Computed values

According to PET-OMat-S (machine-learned potential), the Ni-Au-Ag-Pb compound Ni2AuAgPb4 in P2/m has a lowest zone-center optical phonon frequency (negative if imaginary) of 38.92 cm-1.
At the MACE-MPA-0 (machine-learned potential) level, BaYNaSe3 (barium yttrium sodium selenide) in Cmcm shows a lowest zone-center optical phonon frequency (negative if imaginary) of 42.27 cm-1.
According to SevenNet-0 (machine-learned potential), La2NiCuGe4 (lanthanum nickel copper germanide) in Amm2 has a lowest zone-center optical phonon frequency (negative if imaginary) of 47.75 cm-1.
According to MACE-MPA-0 (machine-learned potential), TaMoSi2C4 in P3m1 has a lowest zone-center optical phonon frequency (negative if imaginary) of 71.04 cm-1.
At the PET-OMat-S (machine-learned potential) level, W4CoP in P4/mcc shows a lowest zone-center optical phonon frequency (negative if imaginary) of 86.38 cm-1.
According to DFT-PBEsol, the Zr-Cu-Ga compound ZrCu4Ga in F-43m has a lowest zone-center optical phonon frequency (negative if imaginary) of 81.02 cm-1.
According to DFT-PBEsol, SrCuAs (strontium copper arsenide) in I4_1md has a lowest zone-center optical phonon frequency (negative if imaginary) of 91.30 cm-1.
At the DFT-r2SCAN level, ordered Hg0.25Zn0.75S in P3m1 (-1% equibiaxial strain in (0001)) shows a lowest zone-center optical phonon frequency (negative if imaginary) of 27.75 cm-1.
At the DFT-r2SCAN level, SrZrN2 in R-3m shows a lowest zone-center optical phonon frequency (negative if imaginary) of 83.25 cm-1.
At the PET-OMAD-S (machine-learned potential) level, ordered MgSi0.25Ge0.75N2 in P-4 shows a lowest zone-center optical phonon frequency (negative if imaginary) of 174.2 cm-1.
At the MACE-MPA-0 (machine-learned potential) level, Al3BAs3Sb in Amm2 shows a lowest zone-center optical phonon frequency (negative if imaginary) of 64.13 cm-1.
At the DFT-PBEsol level, Pb2ZnS2Se in C2 shows a lowest zone-center optical phonon frequency (negative if imaginary) of 46.03 cm-1.